Formula; Symmetry; System; Theory; Remark; Result
AlIr; Pm-3m; V_Al at the (110) APB, with a shift of 1/2[1-11], after sliding sideways from the ideal structure; RPBE on r2SCAN geometries; "not checked against measurements; the reference site may not be converged"; "segregation energy at the site closest to the fault plane (negative = bound) 1.583 eV; E_seg at the most stable site near the fault, negative for binding 0.616 eV"
MoSi2; I4/mmm; free-standing 0.59 nm thick (101) film, 6 atomic layers, both faces Si-terminated and cut 0.99 Å above the next Mo layer, 300 K, current along [010]; RPBE on rescaled r2SCAN geometries; not checked against measurements; "Sharvin conductance per unit width with EF shifted by -0.2 eV 5.72 G₀/nm; Sharvin conductance per unit width with EF shifted by -0.1 eV 5.29 G₀/nm; Sharvin conductance per unit width with EF shifted by +0.1 eV 4.67 G₀/nm; Sharvin conductance per unit width with EF shifted by +0.2 eV 4.41 G₀/nm"
Mo(NH)F3* rearrangement to Mo(HF)NF2* over Mo/N-terminated β-Mo2N(001); -; -; harmonic transition-state theory on RPBE//rev-vdW-DF2; -; "log₁₀ of the forward rate constant kf (s⁻¹) at 200 °C -5.3; log₁₀ of the forward rate constant kf (s⁻¹) at 300 °C -2.0; log₁₀ of the forward rate constant kf (s⁻¹) at 400 °C 0.3; log10 kb(300 °C) in s⁻¹, backward reaction 10.7"
wurtzite AlN with Ca on 16.7% of the cation sites and Hf on 16.7% of the cation sites; -; (0001) film at -1% biaxial strain, one quasi-random Al32Ca8Hf8N48 cell, single domain; DFT (LDA); the same calculation in r2SCAN+rVV10 missed its lab check; d33,f along the film normal 7.46 pm/V
Si-N bond scission by aqueous HF in Si(NH2)3-NH2 (a model cluster for Si3N4); -; 3 further explicit waters, etchant at 1 mol/L, associative path; DLPNO-CCSD(T)/CBS//B3LYP-D4 plus ωB97M-V/SMD solvation; "this method missed its lab check; the change with temperature is unreliable; ωB97M-V's Si-N barriers are far below those from measured etch rates"; decadic logarithm of the Eyring–Polanyi rate per bond in s⁻¹ at 80 °C with etchant at 1 mol dm⁻³ 9.9
gas-phase reaction OsOCl4⁻ → OsOCl3 + Cl⁻; -; -; ωB97M-V//ωB97X-D3(BJ); not checked against measurements; energy of dissociation at 0 K 2.63 eV
Rh(CH3)(CO)2* → Rh(CO)2* + CH3* on Rh(211); -; -; harmonic transition-state theory on RPBE//rev-vdW-DF2; -; "log₁₀ of the forward rate constant kf (s⁻¹) at 200 °C 12.7; log₁₀ of the forward rate constant kf (s⁻¹) at 300 °C 12.7; log₁₀ of the forward rate constant kf (s⁻¹) at 400 °C 12.8; log10 of the reverse reaction rate per site in s⁻¹ at unit coverages and 300 °C 9.2"
InGaZnO4 in the amorphous state; -; "O atom (bonded to 2 In and 1 Zn; 2.97 Å from the defect) at an O vacancy holding two H (charge 0; as two H on metals; the missing O was bonded to 3 In and 1 Zn; nearest metals In at 2.1 Å, In at 2.3 Å, Zn at 2.3 Å, In at 2.4 Å and Zn at 2.9 Å)"; LAK on r2SCAN geometries; "such values missed their lab check; a learned potential made the glass; includes a lasting rearrangement of the glass; the sign means little, as η is near 1"; C_Q(¹⁷O) 3.59 MHz